First-principles data

When a C atom (in C4H13HfN2O; bonded to 3 H and N; C-N 1.45 Å) of the adsorbed product of the step O-Hf(C5H5)(NMe2)2* + H2O → O-Hf(NMe2)2(OH)* + CpH (earlier: HfCp(NMe2)3 binds at O-H and loses NMe2 as HNMe2) on (101) face of alpha-cristobalite SiO2 carrying 4.9 hydroxyls per square nanometre as single silanols (adsorbed at a surface density of 0.61 × 10¹⁴ per cm²) is calculated with PBEsol ΔSCF on r2SCAN+rVV10 geometries (remark: not checked against measurements; the product may have lower forms), the XPS C 1s chemical shift referenced to C bonded to 3 H and one N in gaseous tris(dimethylamido)cyclopentadienylhafnium is 0.77 eV.